Computed values

formula, symmetry, system, theory, remark, result
CuAu-I ordered In₀.₅Ga₀.₅As, "P-4m2, #115", "Ti at the Ga position (Ti_Ga), total magnetic moment 0 μB for q = +1 and 1 μB for q = 0", r²SCAN, "one charge would lose its carrier to a band; such barriers missed their lab check, and real ones can be far lower", classical capture barrier from the configuration-coordinate curves (electron capture at charge +1) 0.03 eV; Marcus capture barrier (electron capture at charge +1) 0.03 eV; classical capture barrier from the configuration-coordinate curves (hole capture at charge 0) 0.08 eV; Marcus capture barrier (hole capture at charge 0) 0.08 eV
gas-phase reaction MoOCl4 + Si(OCH3)(OSiH3)3 → Mo(OSi(OSiH3)3)(CH3O)Cl4, -, second reactant: a molecular model of a methoxy group; surface modeled: silica, ωB97X-D3(BJ), -, "Si-O distance (broken bond, in the product) 4.96 Å; Si-O Mayer bond order (broken bond, in the product) 0.00; Mo-O distance (new bond in the product) 1.80 Å; Mo-O Mayer bond order (new bond in the product) 1.21; Si-O distance (new bond in the product) 1.67 Å; Si-O Mayer bond order (new bond in the product) 0.91"
amorphous 1:3:2 indium-gallium-zinc oxide, -, "Ga atom (bonded to 4 O; 3.41 Å from the defect) at an O vacancy (charge +2; the missing O was bonded to 1 In, 2 Ga and 1 Zn; nearest metals In at 2.1 Å, Zn at 2.3 Å, Ga at 2.4 Å, Ga at 2.4 Å and In at 2.8 Å)", HSE06 on r²SCAN geometries, such values missed their lab check; a learned potential made the glass, quadrupole coupling C_Q of ⁷¹Ga -15.4 MHz
"fluorinated α-Al2O3(0001), with 10.2 F per nm²", -, "ligand transfer F* + Si(CH3)3(NMe2) → NMe2* + SiF(CH3)3, which hands NMe2 to a top Al atom (originally bonded to 2 O and 2 F), 1.37 nm² cell", ωB97M-V//r²SCAN+rVV10, not checked against measurements; the starting site has a lower form, "adsorption energy before reaction (negative if bound) -1.71 eV; reaction energy (from the separated reactants to the separated products) -0.32 eV; reaction energy (from the separated reactants to the adsorbed products, before desorption) -0.69 eV; desorption energy of the gaseous product 0.37 eV"
Mo diffusion along the Σ13 (31-40)[0001] symmetric tilt grain boundary in hcp Ru, -, -, RPBE, the same calculation in r2SCAN missed its lab check, segregation energy from its most stable site in bulk Ru (negative if bound) -0.34 eV
amorphous In-Ga-Zn oxide (In:Ga:Zn = 1:4:1), -, "O atom (bonded to 1 In and 3 Ga at 1.85 to 2.24 Å), defect-free, quenched sample 8", r²SCAN with semicore states, such values missed their lab check; a learned potential made the glass, quadrupole coupling C_Q of ¹⁷O 1.82 MHz
O interstitial in amorphous In-Ga-Zn-O (In:Ga:Zn = 10:1:1), -, "site that relaxes to a peroxide ion in charge state 0, with one O bonded to In at 2.23 and 2.25 Å and the second O to Zn at 1.97 Å and In at 2.26 and 2.41 Å, EF = E_CBM, μ referenced to ½O₂", r²SCAN, "a learned potential made the glass; not checked against measurements, and a related check on crystals missed; one site in one model", formation energy (charge -2) 0.06 eV
t-KNbO₃(001) (space group P4mm) between Ru-terminated RuAl(001) electrodes in short circuit, -, "16 cation planes thick, ending in NbO2 below and KO above, CsCl-type RuAl strained to fit the film, abrupt single-domain model, at the bottom electrode", TASK on r²SCAN+rVV10 geometries, "the same calculation in r2SCAN+rVV10 missed its lab check; the electrode is strained by up to 5.8%; sensitive to the k-mesh; carriers spilled into the film in r2SCAN+rVV10, so barriers and fields reflect a pinned band edge, not the interface; includes any change in the interface's bonding", change in the electron barrier on polarization switching (pointing away from the electrode minus toward it) 1.05 eV
β-phase Si₃N₄ (10-10) surface with areal densities of 4.5 NH₂/nm² and 4.5 NH/nm², -, "band of the wag of NH2 bonded to Hf and Si (mixed with the symmetric N-C stretch of CH3 bonded to N; one mode per cell) at the reacting site after the step N-H* + Hf(NMe2)4 → N-Hf(NMe2)3* + HNMe2, 1.3 nm² surface cell", r²SCAN+rVV10, the product may have lower forms, share of the named motion in the band 47 %
"aqueous conversion of [Au(C2H6NO)(H2O)2]²⁺ (square planar, singlet, ligand bound by 1 alcohol O and 1 amine N) to [Au(C2H7NO)(OH)(H2O)]²⁺ (square planar, singlet, ligand bound by 1 alcohol OH and 1 amine N, protonated at coordinated alcohol O)", -, "balanced by liquid water; ligand, in any protonation state: ethanolamine", ωB97M-V/SMD//B3LYP-D4 with no outer waters, not checked against measurements, standard Gibbs energy change at 25 °C 5.0 kJ/mol
bare Cu(111), -, "N atom (bonded to 2 C and Zr; N-C 1.45 Å, N-Zr 2.08 Å) of intact adsorbed Zr(NMe2)4, coverage 0.67 per nm²", RPBE ΔSCF on r²SCAN+rVV10 geometries, "not checked against measurements; the hole is probably overscreened in this small cell; a charge-transfer final state, so the main line may lie higher", "core-level N 1s binding-energy shift (relative to N bonded to 2 C and Zr in gaseous Zr(NMe2)4, after adding the adsorbate-free surface's work function) -0.19 eV"
In, I4/mmm, "body-centred tetragonal structure, in shear on (011) along [100], other stresses relaxed", r²SCAN, "this method missed its lab check; in r2SCAN the structure is unstable, or nearly so, even before it's strained; so low a stress is rough, and there may be a later peak; the functionals may not fail in the same way; earlier instabilities weren't tested", ratio of the ideal strength to the shear modulus 0.049
interstitial H in non-crystalline In-Sn oxide of metal ratio In:Sn = 5:1, -, "q = -1, H–In = 1.84 and 1.99 Å, nearest O at 2.50 Å from H", r²SCAN, a learned potential made the glass; this method's wavenumbers just missed their lab check, highest harmonic wavenumber of H 1507 cm-1; Bader charge of H -0.44 e
sinoite (disilicon dinitride oxide), -, "Bi at the Si position (Bi_Si), lowest-energy configuration for each charge state", DD-r²SCAN, not checked against measurements, transition level above valence band (+1/0) 2.80 eV; pressure coefficient of the transition level's height above the valence band (+1/0) 27 meV/GPa; pressure coefficient of the transition level's depth below the conduction band (+1/0) 36 meV/GPa
NiSi, Pnma, "Al-N pair (Al on Si's site and N off-centre on a vacant Ni site), MnP type structure, 96-site supercell, 4.27 Å apart, on lattice sites 4.09 Å apart, sharing no host neighbours, N beside 3 Si and 1 Ni", PBEsol on rescaled r²SCAN geometries, "not checked against measurements; may include binding to the vacancy beside N; the interaction reaches far, so further shells and periodic images may matter", binding energy (positive if they attract) 0.083 eV
substitutional H on one Al site 4.0 Å below the Al-terminated Al₃Ti(110) surface, -, "vacancy formation included, H at the side of the vacancy", r²SCAN+rVV10 on rescaled rev-vdW-DF2 geometries, the same calculation in rev-vdW-DF2 missed its lab check on pure metals, "substitution energy (H taken from gaseous ½ H2, Al returned to solid Al) 2.11 eV"
amorphous InGaZnO₄ with a low mass density of 5.24 g cm⁻³, -, "In atom (with a share of the trapped electrons; neighbours O at 2.12, 2.12, 2.16 and 2.50 Å; nearest metal Zn at 2.69 Å; 1.7 Å from the defect) at an O vacancy with one H 2.5 Å away (charge -1; as H on metal; the missing O was bonded to 2 In and 2 Zn; the metals nearest to the vacant site are In at 1.7 Å, Zn at 1.8 Å, In at 2.1 Å, Zn at 2.3 Å and Ga at 3.4 Å)", r²SCAN, "such values missed their lab check, which had only other elements; a learned potential made the glass; it may ionize in a larger cell; metals trap two of the electrons, and in HSE06 such forms are almost never as stable as charge +1", quadrupole coupling C_Q of ¹¹⁵In -312 MHz; field-gradient asymmetry η 0.54
Pca2₁ Hf₀.₅Zr₀.₅O₂ with 6.25% La on cation sites and 3.12% H on anion sites, -, "stress-free, single Hf₁₅Zr₁₅La₂O₆₂H₂ special quasirandom structure, lowest-barrier path found without constraints for polarization reversal in 32 formula units", r²SCAN+rVV10, -, volume per cation site (at the transition state) 33.80 Å³; calculated band gap (at the transition state) 4.3 eV
[Cu(C₇H₄O₃)(H₂O)₄]/[Cu(C₇H₅O₃)(OH)]⁻ + 3 H₂O couple in water, -, "ligand, in any protonation state: salicylate", PBE0-D3(BJ)/SMD//B3LYP-D4 with no outer waters and a literature proton hydration energy, the same calculation in ωB97M-V/SMD missed its lab check; the method's mean absolute error on like measurements is 0.38 V, standard reduction potential vs SHE 0.18 V
cubic indium oxide, -, "Fe at the In position (Fe_In), indium site with S₆ site symmetry, charge +1, 4 unpaired electrons, no scattering by free carriers, 1e20 defects per cm³", HSE06 (partly with r²SCAN force constants) + T-matrix and Boltzmann transport, the same calculation in r2SCAN missed its lab check on dopants that give free carriers; the defect's scattering is probably a little low; leaves out scattering by the defect's spin or reorientation; the change in the bonds probably reaches beyond the atoms calculated, lattice thermal conductivity at 200 K 19.0 W/(m K); lattice thermal conductivity at 400 K 8.67 W/(m K); lattice thermal conductivity at 600 K 5.93 W/(m K)
Si vacancy near the HfO₂/Si(001) interface, -, "3.1 Å deep in Si, interface 1, top HfO₂/Si(001) interface", HISS, one site in one model; includes a wider rearrangement of the stack; the carrier is trapped on other atoms nearby; its rebonding leaves an atom further out short of a bond; the same calculation in HSE06 missed its lab check, transition level above valence band of Si (+2/+1) 0.92 eV
clean GaN(10-10) slab, -, "surface N atom (bonded to 3 Ga, and to C of the adsorbate; 0.1 Å above the adsorbate-free surface's top heavy atom) beside reacted Pt(MeCp)Me3 (split into C8H13Pt (on Ga and N) and CH3 (on Ga)), adsorbate coverage of 1.01 per nm²", PBEsol ΔSCF on r²SCAN+rVV10 geometries, "its lab check passed, but had no case like this; other products may be lower", "core-level N 1s binding energy (from the vacuum level of the adsorbate-free surface, calibrated to one measured line) 403.24 eV; core-level N 1s binding-energy shift (relative to the substrate's own line) 1.16 eV"
the gas-phase protolysis Sn(CH3)2(OH)2 + H2O → Sn(CH3)(OH)3 + CH4, -, -, transition-state theory with Eckart tunneling on r²SCAN-D4//ωB97X-D3(BJ), the same calculation in ωB97M-V missed its lab check on rates, "log10 of the rate constant in cm³ molecule⁻¹ s⁻¹ (100 °C, high-pressure limit) -28.3; log10 of the rate constant in cm³ molecule⁻¹ s⁻¹ (200 °C, high-pressure limit) -25.4; log10 of the rate constant in cm³ molecule⁻¹ s⁻¹ (300 °C, high-pressure limit) -23.4; log10 of the rate constant in cm³ molecule⁻¹ s⁻¹ (400 °C, high-pressure limit) -22.0"
ordered Ga₀.₇₅Al₀.₂₅P, "P-43m, #215", "Ta at the Al position (Ta_Al), atomically ordered alloy, each species in equilibrium with its pure elemental phase", rev-vdW-DF2 with HSE06 band edges, not checked against measurements, formation energy with Fermi level in mid gap 2.80 eV; most stable charge with Fermi level in mid gap 0.00 e